Calculated properties

We ran r2SCAN+rVV10 on Cs1 Se3 Y1 Zn1 (Cmcm, orthorhombic) and found that its Cs-projected mean phonon frequency is 58 cm^-1, its Y-projected mean phonon frequency is 141 cm^-1, its Zn-projected mean phonon frequency is 142 cm^-1 and its Se-projected mean phonon frequency is 138 cm^-1.
We ran r²SCAN on Al2 Se1 Te3 Zn1 (P1, triclinic) (remark: signs depend on the cell's orientation) and found that its second harmonic generation (SHG) coefficient d14 is 32.8 pm/V, its second harmonic generation (SHG) coefficient d32 is 5.26 pm/V, its second harmonic generation (SHG) coefficient d22 is 4.43 pm/V, its second harmonic generation (SHG) coefficient d31 is -4.39 pm/V, its second harmonic generation (SHG) coefficient d23 is 3.48 pm/V and its second harmonic generation (SHG) coefficient d12 is 2.20 pm/V.